At the r2SCAN level, MgPbO2 (space group No. 99) (remark: doubtful: it includes the strain energy of another functional's geometry) shows a formation energy of -1.92 eV per atom. At the SevenNet-0 (machine-learned potential) level, Sb2GaAs3 (space group No. 156) shows a formation energy of -0.04 eV per atom. According to rVV10, SnSTe (space group No. 156) has a formation energy of -0.22 eV per atom. According to SevenNet-l3i5 (machine-learned potential), SiGeN2F2 (space group Cmmm) (remark: doubtful: it includes the strain energy of another functional's geometry) has a formation energy of -1.10 eV per atom. According to PBE, Ta4ZrN5 (space group No. 187) (remark: doubtful: it includes the strain energy of another functional's geometry) has a formation energy of -1.18 eV per atom. According to PBE, Ho3Fe6Sn5 (space group No. 71) has a formation energy of -0.28 eV per atom. According to PBE, Cd3BN3 (space group No. 123) (remark: doubtful: it includes the strain energy of another functional's geometry) has a formation energy of 0.23 eV per atom. At the r2SCAN level, Hg5SSe2Te2 (space group No. 44) shows a formation energy of -0.20 eV per atom. At the LDA level, MoSn3Se8 (space group No. 164) (remark: doubtful: it includes the strain energy of another functional's geometry) shows a formation energy of -0.25 eV per atom. According to LDA, Mo2SSe3 (space group No. 156) (remark: doubtful: it includes the strain energy of another functional's geometry) has a formation energy of -0.82 eV per atom. According to PBE, Ga2NP (space group No. 115) has a formation energy of -0.21 eV per atom. According to PET-MAD-S 1.6 (machine-learned potential), SnHf3Se8 (space group No. 81) has a formation energy of -0.95 eV per atom. At the vdW-DF-cx level, Fe9Ga2Al (space group No. 139) (remark: doubtful: it includes the strain energy of another functional's geometry) shows a formation energy of -0.13 eV per atom. According to PBE, WAlB3 (space group No. 8) (remark: doubtful: it includes the strain energy of another functional's geometry) has a formation energy of 0.00 eV per atom. At the LDA level, Sn2BiTaO6 (space group No. 225) (remark: doubtful: it includes the strain energy of another functional's geometry) shows a formation energy of -1.79 eV per atom. At the PET-OMAD-S (machine-learned potential) level, HfTi (space group No. 166) shows a formation energy of 0.10 eV per atom.